one-shot HSE06 on r²SCAN+rVV10 orbitals and geometries predicts that a free-standing (111) film of 5 cation layers cut from cubic (Fm-3m) ZrO2 (with 2 H2O taken up on each face per 45 Å² cell) (remark: the same calculation in r2SCAN+rVV10 missed its lab check; the film left that phase as it relaxed, and what it became depends on the search; the bare film was held to its symmetry) has a binding energy per adsorbed H2O relative to the pristine film (negative for favorable binding) of -1.409 eV. r²SCAN+rVV10 predicts that an unsupported 6-cation-layer (100) slab cleaved from ferroelectric o-HfO2 (Pca21) (polar axis [001], H2O-covered surfaces (3 H2O/25 Å² each)) (remark: this method missed its lab check; the bare film is only metastable) has a binding energy per adsorbed H2O relative to the pristine film (negative for favorable binding) of -1.344 eV. one-shot HSE06 on r²SCAN+rVV10 orbitals and geometries gives an unsupported 8-cation-layer (011) slab cleaved from ferroelectric o-Hf0.5Zr0.5O2 (Pca21) (peroxide-forming O adatoms at a coverage of 3 per 37 Å² on each side, polar axis along [001], Hf and Zr on alternating planes) (remark: not checked against measurements; includes the effect of the field from its faces' net charge; the bare film is only metastable) an energy change on O2 uptake by the bare film to form peroxide, per oxygen atom added (negative if favored) of 0.594 eV.